When a surface Al atom (bonded to 5 O; 1.4 Å below the adsorbate-free surface's top heavy atom) beside the adsorbed product of the step O-MoF5* + H2O → O-MoF4(OH)* + HF (earlier: MoF6 binds at O-H and loses F as HF) on hydroxylated α-Al2O3(0001) slab carrying 15.3 bridging OH groups per square nanometer of surface (coverage = 0.73/nm2) is calculated with PBEsol ΔSCF on r²SCAN+rVV10 geometries (remark: its lab check passed, but had no case like this; the product may have lower forms), the Al 2p3/2 binding energy shift relative to the substrate peak is 0.53 eV.